Relaxed structures from a DFT study of In on Zn's site next to Li on Zn's site in ZnSe (F-43m)

They can include metastable forms, forms that only their symmetry keeps from distorting, and reference structures, such as a clean host or a free molecule. Many lattices were held, and may come from another functional. Learned potentials proposed many of the starting structures, and made any amorphous part.

A supercell with the defect (1 In, 1 Li, 108 Se and 106 Zn atoms), relaxed in r2SCAN:
216
Lattice="0 16.9995 0 -16.9995 0 0 0 0 16.9995" pbc="T T T"
Zn -8.505 2.837 0
Zn -2.871 2.873 0.026
Zn -5.676 5.675 0.001
Zn -8.501 8.5 -0.001
Zn -2.834 8.5 -0.001
Zn 0.001 11.321 -0.001
Zn -14.145 14.13 0.016
Se -9.903 1.418 1.427
Se -4.26 1.419 1.417
Se -12.736 4.276 1.436
Se -7.083 4.253 1.417
Se -1.417 4.26 1.416
Se -15.583 7.088 1.417
Se -9.911 7.088 1.42
Se -4.251 7.085 1.417
Se -12.746 9.915 1.416
Se -7.086 9.914 1.419
Se -1.418 9.913 1.418
Se -15.58 12.731 1.425
Se -9.915 12.749 1.416
Se -4.262 12.738 1.424
Se -12.737 15.582 1.407
Se -7.086 15.581 1.416
Se -15.505 1.496 1.48
Se -1.497 15.512 1.497
Zn -8.498 0.001 2.837
Zn -11.32 2.839 2.832
Zn -5.678 2.843 2.842
Zn -14.162 5.682 2.841
Zn -8.5 5.67 2.835
Zn -2.841 5.676 2.841
Zn -11.329 8.501 2.834
Zn -5.67 8.5 2.835
Zn 0.001 8.5 2.833
Zn -14.156 11.32 2.845
Zn -8.502 11.333 2.832
Zn -2.837 11.322 2.837
Zn -11.33 14.164 2.833
Zn -5.679 14.163 2.835
Zn -2.88 0.034 2.88
Zn -0.026 2.873 2.871
Zn -16.966 14.119 2.875
Zn -14.116 16.966 2.864
Se -12.738 1.423 4.259
Se -7.082 1.418 4.254
Se -1.417 1.419 4.26
Se -15.577 4.261 4.261
Se -9.912 4.254 4.254
Se -4.25 4.251 4.25
Se -12.745 7.088 4.255
Se -7.082 7.084 4.251
Se -1.417 7.085 4.251
Se -15.583 9.914 4.253
Se -9.915 9.917 4.251
Se -4.252 9.914 4.252
Se -12.747 12.75 4.25
Se -7.085 12.748 4.251
Se -1.424 12.737 4.262
Se -15.58 15.583 4.257
Se -9.915 15.582 4.251
Se -4.262 15.575 4.262
Zn -16.996 0 5.683
Zn -5.677 0.002 5.676
Zn -14.161 2.834 5.679
Zn -8.501 2.835 5.672
Zn -2.842 2.843 5.678
Zn -11.333 5.665 5.669
Zn -5.668 5.667 5.668
Zn -0.001 5.675 5.676
Zn -14.163 8.501 5.67
Zn -8.501 8.499 5.67
Zn -2.834 8.5 5.67
Zn -16.997 11.325 5.678
Zn -11.331 11.334 5.667
Zn -5.667 11.333 5.667
Zn -14.155 14.159 5.679
Zn -8.501 14.165 5.669
Zn -2.835 14.163 5.679
Zn -11.325 16.997 5.678
Se -15.58 1.417 7.09
Se -9.914 1.42 7.087
Se -4.254 1.418 7.082
Se -12.746 4.251 7.086
Se -7.083 4.252 7.083
Se -1.417 4.253 7.083
Se -15.581 7.089 7.083
Se -9.915 7.083 7.084
Se -4.251 7.084 7.082
Se -12.746 9.914 7.08
Se -7.083 9.916 7.083
Se -1.419 9.914 7.085
Se -15.583 12.749 7.084
Se -9.914 12.748 7.082
Se -4.251 12.748 7.085
Se -12.748 15.584 7.087
Se -7.083 15.58 7.083
Se -1.416 15.581 7.086
Zn -14.163 -0.001 8.52
Zn -8.499 -0.002 8.499
Zn -2.837 0.001 8.498
Zn -11.34 2.826 8.511
Zn -5.672 2.835 8.501
Zn 0 2.837 8.506
Zn -14.165 5.671 8.499
Zn -8.503 5.667 8.503
Zn -2.835 5.67 8.5
Zn -11.33 8.499 8.502
Zn -5.67 8.5 8.501
Zn 0.001 8.501 8.5
Zn -14.162 11.328 8.498
Zn -8.5 11.33 8.5
Zn -2.832 11.333 8.502
Zn -16.991 14.172 8.51
Zn -11.328 14.163 8.504
Zn -5.669 14.165 8.501
Se -12.747 1.416 9.925
Se -7.087 1.42 9.914
Se -1.427 1.418 9.903
Se -9.917 4.25 9.917
Se -15.581 4.26 9.906
Se -4.254 4.254 9.912
Se -12.747 7.083 9.916
Se -7.084 7.083 9.915
Se -1.42 7.088 9.911
Se -15.581 9.913 9.912
Se -9.914 9.915 9.914
Se -4.251 9.917 9.915
Se -12.747 12.738 9.904
Se -7.082 12.748 9.914
Se -1.416 12.749 9.915
Se -15.583 15.582 9.924
Se -9.906 15.582 9.906
Se -4.251 15.582 9.915
Zn -16.981 0.041 11.335
Zn -14.195 2.82 11.344
Zn -8.511 2.826 11.34
Zn -2.832 2.839 11.32
Zn -16.997 5.673 11.32
Zn -11.339 5.658 11.339
Zn -5.669 5.664 11.333
Zn -14.163 8.499 11.331
Zn -8.502 8.499 11.33
Zn -2.834 8.501 11.329
Zn -16.995 11.331 11.329
Zn -11.331 11.338 11.331
Zn -5.667 11.334 11.331
Zn -14.125 14.183 11.34
Zn -8.504 14.163 11.328
Zn -2.833 14.164 11.33
Zn -11.347 16.963 11.347
Zn -5.678 16.997 11.325
Se -15.591 1.424 12.736
Se -9.925 1.416 12.747
Se -4.259 1.423 12.738
Se -12.748 4.239 12.748
Se -7.086 4.251 12.746
Se -1.436 4.276 12.736
Se -15.581 7.083 12.748
Se -9.917 7.083 12.747
Se -4.255 7.088 12.745
Se -12.747 9.917 12.747
Se -7.08 9.914 12.746
Se -1.416 9.915 12.746
Se -15.575 12.744 12.733
Se -9.904 12.738 12.747
Se -4.25 12.75 12.747
Se -12.735 15.566 12.735
Se -7.087 15.584 12.748
Se -1.407 15.582 12.737
Li -14.121 0.034 14.121
Zn -16.947 2.875 14.073
Zn -0.017 14.129 14.145
Zn -11.34 14.183 14.125
Zn -2.864 16.966 14.116
Zn -8.52 -0.001 14.163
Zn -11.345 2.82 14.195
Zn -5.679 2.834 14.161
Zn -14.156 5.662 14.156
Zn -8.499 5.671 14.164
Zn -2.841 5.682 14.162
Zn -16.995 8.5 14.163
Zn -11.331 8.5 14.163
Zn -5.671 8.5 14.163
Zn -14.162 11.339 14.162
Zn -8.498 11.327 14.162
Zn -2.845 11.32 14.155
Zn -5.679 14.159 14.155
Se -1.48 1.496 15.505
Se -15.505 15.489 15.505
Se -12.736 1.424 15.591
Se -7.09 1.417 15.58
Se -15.582 4.253 15.582
Se -9.906 4.26 15.581
Se -4.261 4.261 15.577
Se -12.748 7.083 15.581
Se -7.083 7.089 15.581
Se -1.417 7.088 15.582
Se -15.58 9.916 15.58
Se -9.912 9.913 15.581
Se -4.253 9.914 15.583
Se -12.733 12.744 15.575
Se -7.084 12.749 15.583
Se -1.425 12.731 15.58
Se -9.924 15.582 15.582
Se -4.257 15.583 15.58
Zn -14.073 2.875 16.947
Zn -11.335 0.041 16.981
Zn -5.684 0 16.995
Zn -16.991 5.676 16.991
Zn -11.32 5.673 16.997
Zn -14.163 8.5 16.996
Zn -11.329 11.331 16.995
Zn -5.678 11.325 16.997
Zn -2.875 14.12 16.966
Zn -8.51 14.172 16.99
In -16.974 16.971 16.974
